{"compound": "BiSeCl", "space_group": "P21/m", "method": "DFT-LDA", "calculated band gap [eV]": 0.75}
{"compound": "Au3Ag3Ga", "space_group": "P63/m", "method": "GGA-PBEsol", "calculated band gap [eV]": 0.00}
{"compound": "LaAs2", "space_group": "P21/c", "method": "rev-vdW-DF2", "remark": "doubtful: the gap is so narrow that the bands may be crossed or inverted", "calculated band gap [eV]": 0.05}
{"compound": "SrAgCu", "system": "(11-20) slab, thickness ~11 Å, Au replacing the outermost Ag atoms", "method": "r²SCAN", "calculated band gap [eV]": 0.00}
{"compound": "La6Co2N(110) slab", "space_group": "C2/m", "system": "14.9 Å thick film", "method": "r²SCAN+rVV10+SOC", "calculated band gap [eV]": 0.00}
{"compound": "Cd2Zn2S3Se(11-20) slab", "space_group": "R3m", "system": "10.0 Å thick film", "method": "GGA-PBEsol", "calculated band gap [eV]": 1.68}
{"compound": "Ag3CuAl2", "system": "(110) slab, thickness ≈ 9 Å, indices referred to the ordered cell, Pt substituted for the outermost Ag", "method": "HSE", "calculated band gap [eV]": 0.00}
{"compound": "Sc2MnFeCGe2(010) slab", "space_group": "Cm", "system": "3.7 Å thick film", "method": "DFT-LDA", "calculated band gap [eV]": 0.00}
{"compound": "Mo3Co3Al2", "space_group": "R32", "system": "(10-10) surface, 4.0 Å film", "method": "HSE12s", "calculated band gap [eV]": 0.00}
{"compound": "ScRuCoP2(100) slab", "space_group": "I-4m2", "system": "7.6 Å thick film", "method": "MS0", "calculated band gap [eV]": 0.00}
{"compound": "AlNbO4(010) slab", "space_group": "C2/c", "system": "10.1 Å thick film", "method": "r²SCAN+rVV10", "calculated band gap [eV]": 3.25}
{"compound": "Ni5Ga6(001) slab", "space_group": "Immm", "system": "5.9 Å thick film", "method": "GGA-PBEsol", "calculated band gap [eV]": 0.00}
{"compound": "Yb3Co(100) slab", "space_group": "Pnma", "system": "7.1 Å thick film", "method": "HISS", "calculated band gap [eV]": 0.00}
{"compound": "BaSrBi2Cu2S6", "space_group": "Amm2", "method": "HSE", "remark": "doubtful: the k-points may have missed a band edge, or a crossing of bands", "calculated band gap [eV]": 2.53}
{"compound": "IrNi2", "space_group": "I4/mmm", "system": "(001) surface, 5.1 Å film", "method": "HSE12", "calculated band gap [eV]": 0.00}
{"compound": "Hg2SeTe", "space_group": "I-42d", "method": "HSE", "calculated band gap [eV]": 0.00}